stannite CdCu2SiTe4 (I-42m) | r²SCAN+rVV10 | bulk modulus B 57 GPa
(B3P4H16)(BF4) (Cm) | r²SCAN+rVV10 | bulk modulus B 12 GPa
Ti6Os5Hg intermetallic (P4/mmm) | r²SCAN | bulk modulus B 218 GPa
lead hafnium sulfide (Pb3Hf2S7) (Pnma) | r²SCAN+rVV10 | bulk modulus B 58 GPa
CuAu-ordered GaAs0.5P0.5 | r²SCAN | bulk modulus B 80 GPa
copper gallium selenide (Cu3GaSe4) (Pmn21) | r²SCAN | bulk modulus B 72 GPa
lithium palladium arsenide (LiPdAs) (P63/mmc) | r²SCAN | bulk modulus B 97 GPa
SmLuO2(O2) (Cm) | r²SCAN | bulk modulus B 155 GPa